O-site N dopant in a-InGaZnO4 (3 K/ps quench), averaged across sites by HISS (remark: a learned potential made the glass; not checked against measurements, and a related check on crystals missed; a single hole may be bound too weakly) -> effective correlation energy U 0.24 eV